DFT results

PBEsol gives a HfCuZn(11-20) slab [P-6m2] (thickness t = 12.8 Å) a work function φ of 4.59 eV.
HSE06 predicts that a (110) slab of ZrPd2In (around 7 Å in thickness) has a work function φ of 4.23 eV.